| compound | space group | theory | result |
|---|---|---|---|
| trigonal ordered HgS0.5Te0.5 | P3m1, No. 156 | DFT-PBE | c44 9.79 GPa; ν (Hill average) 0.367; longitudinal wave velocity of the polycrystalline aggregate 2.732 km/s; speed of sound (shear waves, polycrystal) 1.252 km/s; θD^el 132.0 K |
| rhombohedral Bi2RuFeO6 | R3, No. 146 | SevenNet-0 (machine-learned potential) | c44 30.64 GPa |